First-principles data

## low-density a-InGaZnO₄ (ρ = 5.53 g/cm³), O atom (bonded to 2 In, 1 Ga and 1 Zn; 3.20 Å from the defect) at an O vacancy (charge 0; the missing O was bonded to 1 In, 1 Ga and 1 Zn; nearest metals Ga at 1.5 Å, Zn at 1.7 Å, In at 2.1 Å, Ga at 2.8 Å and Ga at 3.3 Å)
r²SCAN results
remark: such values missed their lab check; a learned potential made the glass
¹⁷O quadrupole coupling C_Q (eQV_zz/h): -1.97 MHz
quadrupolar asymmetry: 0.55